Computed values

ordered Rb0.5Na0.5HgBr3 [R-3, no. 148], (11-20) facet, t_film = 10.7 Å by DFT (r2SCAN) (remark: doubtful: the cells may differ in a second way, such as a distortion that only some of them made, so their differences needn't come from the stated change) -> calculated bandgap energy 3.11 eV
K4NaAt5 [R-3m], (11-20) surface, 7.5 Å film by HSEsol -> calculated bandgap energy 3.43 eV
Lu2Ni2In, (100)-cut slab, ≈7 Å thick, Lu → Y substitution at the outermost Lu sites by hybrid DFT (HSE06) -> calculated bandgap energy 0.00 eV
Pt3AuZn2 [P4/mmm, no. 123], (110) facet, t_film = 4.0 Å by hybrid DFT (HSE06) -> calculated bandgap energy 0.00 eV
Sr2Ca2Bi2S [I4/mmm, no. 139] by HSE12 -> calculated bandgap energy 1.40 eV
In2AlP3 [Cmc2_1, no. 36], (110) facet, t_film = 4.0 Å by hybrid DFT (HSE06) -> calculated bandgap energy 2.93 eV
Hf3Zr2N4 [C2/m, no. 12], (110) facet, t_film = 9.0 Å by DFT (PBEsol) -> calculated bandgap energy 0.00 eV
PtPdNi2 [R-3m], (11-20) surface, 5.3 Å film by DFT (r2SCAN) -> calculated bandgap energy 0.00 eV
B4CO4 [I-4], (110) surface, 16.1 Å film by DFT (PBEsol) -> calculated bandgap energy 3.97 eV
ordered Sn0.25Si0.75AsS [P1, no. 1] by vdW-DF2 -> calculated bandgap energy 0.68 eV
SrMg2I6 [C2/m], sheet, 2 layers by HSE06+D3 -> calculated bandgap energy 4.51 eV
ordered Ba1.5Sr0.5SnTe3 [P1, no. 1] by hybrid DFT (HSE06) -> calculated bandgap energy 2.16 eV
Sc2InAlN4 [P4mm], (110) surface, 6.7 Å film by r2SCAN+D3(BJ) -> calculated bandgap energy 1.38 eV
Pd2S3 [Pmmn], sheet, 2 layers by MS-B86bl -> calculated bandgap energy 0.46 eV
Tl2CrF6 [P-3m1], (11-20) surface, 8.7 Å film by DFT (r2SCAN) (remark: doubtful: the cells may differ in a second way, such as a distortion that only some of them made, so their differences needn't come from the stated change) -> calculated bandgap energy 0.57 eV
La2Cu2Ga [Immm] by r2SCAN+SOC -> calculated bandgap energy 0.00 eV